We ran r²SCAN on SrAu₂Sn [Pnma] and found that its mean Bader charge on strontium atoms is 1.45 e, its mean Bader charge on gold atoms is -0.88 e and its mean Bader charge on tin atoms is 0.32 e.
We ran r²SCAN on Ce₂Zn₃Ge₆ [Cmcm] and found that its magnetic moment is 0.19 μB per atom.
We ran r2SCAN+U on NpPu₂F₈ [C2/m] and found that its shortest Np–F bond length is 2.37 Å and its shortest Pu–F bond length is 2.41 Å.
When Sc₄MgZr [C2/m] is calculated with r²SCAN, the average volume per atom is 24.3 Å^3/atom.
We ran r2SCAN+rVV10 on TlSnPS₄ [Pna2₁] and found that its modulus of rigidity (G) is 12.1 GPa, its Young's modulus of elasticity is 31.1 GPa, its transverse contraction ratio is 0.28, its ρ is 4.64 g/cm³, its bulk modulus (K) is 23.9 GPa and its universal anisotropy index A^U is 1.4. As measured, TlSnPS4 (orthorhombic) has a density of 4.61 g/cm³ (X-ray density).
We ran r²SCAN on Ba₃Ni₇Al₂ [R3̄m] and found that its number of 5p electrons per barium atom in filled states is 5.9, its barium 5p band centre (filled states only, Fermi level at zero) is -13.57 eV, its number of 3d electrons per nickel atom in filled states is 9.0, its nickel 3d band centre (filled states only, Fermi level at zero) is -1.61 eV, its number of 3p electrons per aluminum atom in filled states is 2.6 and its aluminum 3p band centre (filled states only, Fermi level at zero) is -2.81 eV.
When Nb₁₀C₇ [C2/m] is calculated with r²SCAN, the mean interband ε″ (800–2500 nm) is 46.
When Sr₃Mg₄Si₄ [Immm] is calculated with r²SCAN, the ε′(633 nm) is 24 and the imaginary permittivity ε″ at 633 nm is 17.
We ran r2SCAN+rVV10 on Ag₂MnGeTe₄ [I4̄2m] and found that its splitting between the top valence band and the next same-spin band is 0.00 eV.
When Ba₃MgGe₂ [Ibam] is calculated with HSE, the calculated smallest valence-to-conduction band separation at the same k-point is 0.45 eV, the calculated band-gap energy (incl. SOC) is 0.45 eV and the calculated spin-orbit-corrected direct band-gap energy is 0.45 eV.
When MgHfP₂ [R3̄m] is calculated with r²SCAN, the V_zz(Mg) is 0.14 ×10²¹ V/m², the η_Q(Mg) is 0.00, the magnitude of e²qQ/h at the Mg site is 0.669 MHz, the highest-frequency Mg NQR line is 0.201 MHz, the V_zz(Hf) is -3.34 ×10²¹ V/m² and the η_Q(Hf) is 0.00.
When hafnium nitride [P6₃/mmc] is calculated with r²SCAN, the shortest Hf–N bond length is 2.22 Å.